DFT results

GAM run on titanium monosilicide (space group No. 123), at the lattice parameters of TiAl finished: mean Fermi velocity = 4.258 10⁵ m/s